- Ni in No. 225, (110)[1-10] shear loading, all other σij = 0: PBEsol ε⊥ (normal to the slip plane) at shear strain γ = 1.4% 0.0 %, ε⊥ (normal to the slip plane) at shear strain γ = 3.5% -0.1 %, ε⊥ (normal to the slip plane) at shear strain γ = 7% -0.3 %, ε⊥ (normal to the slip plane) at shear strain γ = 10.5% -0.7 %, ε⊥ (normal to the slip plane) at shear strain γ = 14% -1.3 %, ε⊥ (normal to the slip plane) at shear strain γ = 17.5% -2.1 %
- NiAl(110) (clean surface), C atom (bonded to 3 H and Si; one of 2 alike) of intact adsorbed SiMe2(NMe2)2, 1.08 nm⁻² coverage: RPBE ΔSCF on r2SCAN+rVV10 geometries (remark: not checked against measurements; the hole is probably overscreened in this small cell) C 1s core-level shift (CLS) referenced to C with 3 H and one Si as neighbors in the free SiMe2(NMe2)2 molecule, with the adsorbate-free substrate's work function added 0.08 eV
- V_O near the a-Al2O3/a-In3GaZn2O8 interface, 5.2 Å into the amorphous Al2O3 from interface 1, total charge +2, reaction: H in the O vacancy + H on a nearby anion → the vacancy + H2: HSE06 + transition-state theory with a kT/h prefactor (remark: one path at one site in one model; an end point may not be fully relaxed; may include a change elsewhere in the stack; not checked against measurements) log10 kr (s⁻¹, ZPE-corrected, T = 125 °C) -0.8, log10 kr (s⁻¹, ZPE-corrected, T = 400 °C) 5.1
- otherwise H-covered Si(001)-2×1, reaction F* + H* → HF(g) (recombinative desorption) at neighbouring atoms of two dimers in one row (Ge-F and Ge-H), 2.36 nm² cell: HSE06-D3(BJ)//r2SCAN+rVV10 (remark: not checked against measurements; a state with two lone dangling bonds may have a lower, spin-polarized form) overall reaction energy, products separated 1.94 eV, E_rxn, adsorbed final state, no desorption 1.65 eV, desorption energy of the gaseous product 0.29 eV
- cubic rock salt Ga0.75Sc0.25N:O (O on 12.5% of anion sites) with compensating cation vacancies on 4.17% of cation sites, σ = 0, single SQS configuration, Ga34Sc12N42O6: PBEsol (remark: the same calculation in r2SCAN+rVV10 missed its lab check) ΔE relative to wurtzite 365.5 meV per formula unit
- electron-impact ion-pair formation from gas-phase ZnBr2 giving ZnBr⁺ and Br⁻: B2GP-PLYP-D3(BJ)//ωB97X-D3(BJ) (remark: not checked against measurements) 0 K thermochemical threshold energy 9.21 eV
- PtAl2 in No. 225, carbon trapped by the aluminum vacancy, C with 4 Al and 1 Pt neighbors, host Pt shifted to off-lattice positions: RPBE on rescaled r2SCAN geometries (remark: not checked against measurements; a lower, broken-up form of the interstitial isn't counted) Eb of interstitial C to the vacancy (no ZPE, Eb > 0 for attraction) 0.89 eV, trapping energy of interstitial carbon at the vacancy (positive if trapping is favourable, including r2SCAN zero-point energy) 0.90 eV
- 4H-SiC in P63mc, interstitial F next to interstitial O, 4H polytype, charge 0, spin 1/2, about Cs symmetry, nucleus: Si with 1 O at 1.76 Å and 4 C at 1.83 to 2.22 Å, 2.22 Å from the atom with the most spin: DD-PBE0 on HSE06 geometries (remark: this charge is never the stable one) atomic spin population (Voronoi partitioning) 0.024 electrons
- the transition state of the gas-phase silylation WH2Cp2 + SiH4 → WH2(SiH3)Cp + CpH, triplet path: ωB97X-D3(BJ) breaking W–C bond length 2.26 Å, bond order (Mayer) of the W–C bond undergoing cleavage 1.18, breaking H–Si bond length 1.94 Å, bond order (Mayer) of the H–Si bond undergoing cleavage 0.22, r(W–Si) for the bond being formed 2.51 Å, Mayer bond index for the forming W-Si bond 0.84
- gaseous SiMe2(CF3), name: dimethyl(trifluoromethyl)silicon: CCSD(T)//ωB97X-D3(BJ) adiabatic electron affinity Eea 1.79 eV
- gas-phase dissociation 4-ClC6H4NH2⁺ → C6H4Cl (SMILES Clc1cc[c]cc1) + NH2⁺, parent molecule: 4-chloroaniline: ωB97M-V//ωB97X-D3(BJ) (remark: not checked against measurements) D(0 K) 8.04 eV
- SiO2 on Si0.5Ge0.5(001) pseudomorphic to Si, O atom (bonded to 2 Si at 1.61 to 1.68 Å with an angle of 134°; 3.3 Å from the defect's centre; 0.8 Å into the amorphous SiO2 from the interface) at a Si dangling bond (backed by two Si and one Ge) (charge -1; 0.5 Å into the Si0.5Ge0.5 from the interface) in a stack: HSE06 ΔSCF (remark: atoms' shifts narrowly missed their lab check; one small model of the interface; the alloy is an ordered stand-in) O 1s BE shift (reference: mean peak position inside the amorphous SiO2, defect absent) -1.69 eV
- GaN in No. 186, Si substituting for N at an IDB*-type inversion domain boundary on (10-10), defect charge of -1: r²SCAN nearest-neighbour distance of Si at the site closest to the fault plane 2.174 Å, Si nearest-neighbour distance far from the fault plane 2.187 Å
- a-HfO2 (6.7 OH/nm²), reaction [C4H9S]* + MoO2Cl2 → Cl* + [C4H9S]MoO2Cl at a full inhibitor layer of butanethiol (bound by BuSH + OH* → C4H9S* + H2O; 3.3 per nm²), less one molecule per cell,, 1.19 nm² supercell: ωB97M-V//r2SCAN+rVV10 (remark: not checked against measurements; from a constrained structure, not a true saddle; one patch of a glass that a learned potential made; the constraint may raise the top) ETS − E(separated reactants) -0.84 eV, Ea from the adsorbed state 0.41 eV
- gaseous SiH(NsBu2), name: (di-sec-butylamido)hydridosilicon: ωB97M-V//ωB97X-D3(BJ) (remark: not checked against measurements) IP_vert 8.13 eV, first adiabatic ionization energy 7.62 eV
- Pt_5 cluster on the clean TiN(100) surface, adsorbed without reacting with the surface: PBEsol (remark: the same calculation in r2SCAN+rVV10 missed its lab check; a larger cell may hold a lower, longer shape) energy of the heaped or upright form less the flat-lying form -0.67 eV
- antipolar orthorhombic (Pbca) Hf0.5Zr0.5O2 with Ti on 6.25% of the cation sites, clamped to the polar phase's (111) plane at +1% biaxial strain, in its own lowest orientation, one quasi-random Hf15Zr15Ti2O64 cell: r2SCAN+rVV10 mean Ti charge state from Bader partitioning, positive for electron loss 2.35 e, mean Hf charge state from Bader partitioning, positive for electron loss 2.73 e, mean Zr charge state from Bader partitioning, positive for electron loss 2.69 e, mean O charge state from Bader partitioning, positive for electron loss -1.34 e
- gas-phase reaction Nb(OiPr)5 + H2O → Nb(OH)(OiPr)4 + iPrOH: transition-state theory on ωB97M(2)//PBE0-D3(BJ) (remark: not checked against measurements; the saddle lies below the separated products; the reactants first form a complex; the barrier from the reactants' complex may be much higher) log10 of the reaction frequency per molecule (s⁻¹) in 100 Pa of co-reactant at 200 °C 3.0, log10 of the reaction frequency per molecule (s⁻¹) in 100 Pa of co-reactant at 300 °C 2.7, log10 of the reaction frequency per molecule (s⁻¹) in 100 Pa of co-reactant at 400 °C 2.6
- adlayer of acac on Si-terminated CoSi2(111), 1.49 nm² cell, acac: acetylacetonate: r2SCAN+rVV10//rev-vdW-DF2 (remark: not checked against measurements) Ē_f per adsorbate (θ = 0.7 nm⁻², zero of energy: CH4(g), H2O(g), H2(g)) 4.71 eV, Ē_f per adsorbate (θ = 1.3 nm⁻², zero of energy: CH4(g), H2O(g), H2(g)) 4.74 eV, Ē_f per adsorbate (θ = 2.0 nm⁻², zero of energy: CH4(g), H2O(g), H2(g)) 4.84 eV, Ē_f per adsorbate (θ = 2.7 nm⁻², zero of energy: CH4(g), H2O(g), H2(g)) 4.79 eV, Ē_f per adsorbate (θ = 3.4 nm⁻², zero of energy: CH4(g), H2O(g), H2(g)) 5.07 eV
- hydroxylated m-ZrO2(-111) with 4.5 × 10¹⁴ bridging OH/cm², reaction O-H* + HfCl4 → O-HfCl3* + HCl at a full inhibitor layer of aniline (bound by aniline + OH* → C6H6N* + H2O; 2.3 per nm²), less one molecule per cell,, cell footprint 1.33 nm², gas pressure set to 10 Pa: transition-state theory on HSE06-D3(BJ)//r2SCAN+rVV10 (remark: not checked against measurements; from a constrained structure, not a true saddle; the true top may be higher; with estimated vibrations) Arrhenius activation energy of the reaction from the adsorbed state at 250 °C 0.99 eV, base-10 logarithm of the unimolecular rate constant from the adsorbed state in s⁻¹ at 250 °C 3.5, log10 of the reaction probability per impingement at T = 250 °C 0.0
- adlayer of COD on Rh(211), 1.78 nm² cell, cod: 1,5-cyclooctadiene: rev-vdW-DF2 Φ(θ = 2.2 nm⁻²) 3.63 eV, average Bader charge per adsorbate at a coverage of 2.2 nm⁻² -0.22 e, Φ(θ = 2.8 nm⁻²) 3.85 eV, average Bader charge per adsorbate at a coverage of 2.8 nm⁻² -0.16 e
- Pca2₁ HfO2 with 18.8% Sn on the cation sites, fully relaxed, one Hf26Sn6O64 SQS, uniform switching through the tetragonal P4_2/nmc structure: r2SCAN+rVV10 (remark: the tetragonal structure is distorted) volume per cation at the transition state 33.54 Å³, calculated VBM–CBM gap (at the transition state) 4.34 eV
- Si, zinc-indium pair (Zn_Si–In_Si), charge 0, spin 1/2, about Cs symmetry, nucleus: Si with 4 Si at 2.36 to 2.37 Å, 3.82 Å from the atom with the most spin, mean of 2 alike: HSE06 (remark: the cell is far too small for this state; the isotropic part lacks core polarization) ²⁹Si isotropic hyperfine coupling constant -4.94 MHz, anisotropic HF interaction constant b for ²⁹Si (defined by A∥ = a + 2b) -2.73 MHz
- COH adsorbate on the Al/Ir-terminated IrAl(110) facet: optB88-vdW//rev-vdW-DF2 (remark: the same calculation in rev-vdW-DF2 missed its lab check) formation energy taking CH4(g), H2O(g) and H2(g) as reference states 1.52 eV